## SnZr₄C₂Se (space group #187)
DFT-PBEsol results
bulk resistivity at room temperature: 27.5 uOhm cm

## NbAl3 (space group P4/mmm)
DFT-PBEsol results
bulk resistivity at room temperature: 14.2 uOhm cm
lab value: NbAl3 (I4/mmm): resistivity 49 μΩ cm (293 K)

## MoW₂NbSi₈ (space group #65)
DFT-PBEsol results
bulk resistivity at room temperature: 24.6 uOhm cm

## Pd₇Ca (space group #225)
DFT-PBEsol results
bulk resistivity at room temperature: 14.8 uOhm cm

## Mo₆W (space group #166)
DFT-PBEsol results
bulk resistivity at room temperature: 5.9 uOhm cm

## Mo₄WNb (space group #65)
DFT-r2SCAN results
bulk resistivity at room temperature: 5.6 uOhm cm

## Mg3Y3IrSi2 (space group P-62m)
DFT-r2SCAN results
bulk resistivity at room temperature: 39.8 uOhm cm

## Cu₆PdPt (space group #123), on the lattice of PtNiCu6
DFT-PBEsol results
bulk resistivity at room temperature: 2.7 uOhm cm

## ZnPd₂Pt (space group #47), on the lattice of PtPd2Al
DFT-r2SCAN results
bulk resistivity at room temperature: 14.2 uOhm cm

## LuZnAl (space group Imma), on the lattice of LaZnAl
DFT-PBEsol results
bulk resistivity at room temperature: 27.1 uOhm cm

## InAuSb (space group #129)
DFT-r2SCAN results
bulk resistivity at room temperature: 17.8 uOhm cm

## AlNi₂W (space group #194)
DFT-r2SCAN results
bulk resistivity at room temperature: 100.0 uOhm cm

## La2ScSi2 (space group Immm)
DFT-r2SCAN results
bulk resistivity at room temperature: 63.5 uOhm cm

## Ru7Pt (space group P-6m2)
DFT-PBEsol results
bulk resistivity at room temperature: 10.3 uOhm cm

## Al₉TaTi₂ (space group #69)
DFT-PBEsol results
bulk resistivity at room temperature: 14.2 uOhm cm

## Pd₃Ca₂Ge (space group #166)
DFT-PBEsol results
bulk resistivity at room temperature: 12.6 uOhm cm

## Nb₂Ta₃ (space group #139)
DFT-r2SCAN results
bulk resistivity at room temperature: 18.1 uOhm cm

## Ga₃AuCa₂ (space group #8)
DFT-r2SCAN results
bulk resistivity at room temperature: 31.2 uOhm cm

## HfRhPtMg (space group I-4m2)
DFT-PBEsol results
bulk resistivity at room temperature: 9.2 uOhm cm

## WTaMoRu (space group P4mm)
DFT-r2SCAN results
bulk resistivity at room temperature: 44.2 uOhm cm

## Al₄AgNi₂Ru (space group #123)
DFT-r2SCAN results
bulk resistivity at room temperature: 15.5 uOhm cm

## LiAu (space group #198)
DFT-PBEsol results
bulk resistivity at room temperature: 16.3 uOhm cm

## ruthenium monosilicide (RuSi) (space group #14), on the lattice of CoSi
DFT-PBEsol results
bulk resistivity at room temperature: 18.6 uOhm cm

## InCuPdTi (space group #216)
DFT-PBEsol results
bulk resistivity at room temperature: 56.6 uOhm cm

## PdHf₂N (space group #166)
DFT-r2SCAN results
bulk resistivity at room temperature: 36.0 uOhm cm

## SnRh₃Sr₂ (space group #166)
DFT-PBEsol results
bulk resistivity at room temperature: 33.6 uOhm cm

## AgAu₃ (space group #139)
DFT-r2SCAN results
bulk resistivity at room temperature: 3.4 uOhm cm

## Zn₃Ba₂ (space group #164)
DFT-PBEsol results
bulk resistivity at room temperature: 55.9 uOhm cm

## AlTa₄C₂As (space group #187)
DFT-r2SCAN results
bulk resistivity at room temperature: 21.4 uOhm cm

## AlTa₂ (space group #69), on the lattice of Mo2Al
DFT-PBEsol results
bulk resistivity at room temperature: 16.9 uOhm cm
lab value: unstrained AlTa2 (P42/mnm): resistivity 462 μΩ cm

## MgSc2Al (space group Fm-3m), on the lattice of MgY2Al
DFT-r2SCAN results
bulk resistivity at room temperature: 28.5 uOhm cm

## VZr₃Ta₂N₆ (space group #187)
DFT-PBEsol results
bulk resistivity at room temperature: 64.0 uOhm cm